DFT results

compound	symmetry	observed	method	calculated band gap [eV]
tetragonal Ca$_4$Mg$_2$RuO$_4$ (calcium magnesium ruthenium oxide)	I4/mmm	-	r2SCAN+rVV10	0.00
orthorhombic Al$_4$ZnMgAs$_4$Te$_2$	Pmn2$_1$	-	HSE06	2.32
rhombohedral Ga$_2$HfSe$_4$ (gallium hafnium selenide)	R3m	-	evGW0	1.63
MgSc6C2O6	Fm-3m	-	HSE06	0.64
tetragonal Zn$_9$CuNi$_{12}$RbSb$_2$	P4mm	-	r2SCAN	0.00
TlFe(CO3)(SeO3)	P1	-	r2SCAN+U+rVV10	2.11
PdO2	Pnnm	-	HSE06	2.31
hexagonal CsLaAu$_2$Bi$_2$ intermetallic	P6$_3$/mmc	-	r2SCAN	0.00
tetragonal Ac$_3$Ta$_3$N$_8$ (actinium tantalum nitride)	P4/mbm	-	r2SCAN	0.00
tetragonal SrSc$_3$Os$_2$Ge (strontium scandium osmium germanide)	P4/nmm	-	r2SCAN	0.00
tetragonal MnThAsN	P4/nmm	-	r2SCAN	0.87
triclinic In$_6$CdHgGe$_6$Sb$_2$O$_{28}$	P1	-	HSE06	2.83
monoclinic Nb$_2$O$_5$ (niobium oxide)	C2/m	Nb2O5 (phase not stated): band gap 3.48 eV	HSE06	0.67
Ca2Cl6Ru	C2/m	-	HSE06	3.50
monoclinic CsKIn$_2$F$_6$ (cesium potassium indium fluoride)	Pc	-	HSE06	4.73
quartz (SiO$_2$)	P3$_2$21	band gap 8.9 eV (hexagonal, direct)	evGW0	10.14
LaYO3	C2	-	HSE06	4.87
monoclinic Si$_4$O$_7$S$_2$	C2	-	HSE06	3.31
monoclinic KPb$_6$MoS$_{24}$ (potassium lead molybdenum sulfide)	Pm	-	HSE06	0.00
ThHf2Se6	P-31m	-	HSE06	1.88
Li2YPd2	P4/mmm	-	r2SCAN	0.00
columbite Nb$_2$CaO$_6$	-	-	HSE06	5.34
SiC	P-6m2	SiC (hexagonal, P63mc): band gap 3.0 eV (293 K)	HSE06	1.12
Cs3Pb4CuF12	P2/m	-	PBE0	4.87